Within PBE, hexagonal V2B2As in P-6m2 is found to have an E_form of -0.7 eV atom⁻¹.
Within PBE, Li2Mg8Sn5 in Imm2 is found to have an E_form of -0.2 eV atom⁻¹.